Computed values

Within r²SCAN+rVV10, a free-standing 2D crystal of In4S2SeTe in Cm, #8 (1 monolayer) (remark: doubtful: it includes the strain energy of another functional's geometry) is found to have a ΔE_f of -0.57 eV atom⁻¹.
Al5In3P4As4 in P1 was studied in r2SCAN, where its ΔE_f equals -0.55 eV atom⁻¹.
ordered AlP0.5Sb0.5 in Pmn2_1, #31 was studied in PW91, where its ΔE_f equals -0.40 eV atom⁻¹.
Within optB88-vdW, MoSe3TeW in Pmc2_1, #26 is found to have a ΔE_f of -0.45 eV atom⁻¹.
Within PBEsol, AgAsO2 in C2, #5 is found to have a ΔE_f of -0.83 eV atom⁻¹.
As3Ga6N2P in P31m, #157 was studied in PBEsol (remark: doubtful: it includes the strain energy of another functional's geometry), where its ΔE_f equals -0.20 eV atom⁻¹.
Within PET-OMAD-S (machine-learned potential), AlGa3In2N6 in Cm, #8 is found to have a ΔE_f of -0.52 eV atom⁻¹.
Within PW91, Ge3N8SiSn2 in Pm, #6 (remark: doubtful: it includes the strain energy of another functional's geometry) is found to have a ΔE_f of -0.05 eV atom⁻¹.
Within PBE+D3(BJ), a sheet of NdLaTe6 in Amm2 (1 layer) is found to have a ΔE_f of -0.99 eV atom⁻¹.
Within rSCAN, vacancy-ordered double perovskite Cl6Cs2Hf (remark: doubtful: it includes the strain energy of another functional's geometry) is found to have a ΔE_f of -2.32 eV atom⁻¹.
Within PET-OMat-S (machine-learned potential), S2Se2VZr in Pm, #6 (remark: doubtful: it includes the strain energy of another functional's geometry) is found to have a ΔE_f of -1.03 eV atom⁻¹.
Within PBEsol+D3(BJ), Bi4GeSnTe8 in Cm, #8 (remark: doubtful: it includes the strain energy of another functional's geometry) is found to have a ΔE_f of -0.21 eV atom⁻¹.